Computed values

Formula; System; Method; Remark; Principal ¹⁷⁷Hf hyperfine value (smallest in size) [MHz]; Principal ¹⁷⁷Hf hyperfine value (middle in size) [MHz]; Principal ¹⁷⁷Hf hyperfine value (largest in size) [MHz]
ferroelectric orthorhombic HfO2; Ta_Hf-Sc_Hf, charge -1, spin 1/2, about C1 symmetry, nucleus: Hf with 7 O at 2.03 to 2.26 Å, 3.41 Å from the atom with the most spin; HSE06; "hardly checked against measurements for such a metal; the electron may be partly the host's own; the isotropic part lacks core polarization"; 6.43; 7.04; 7.54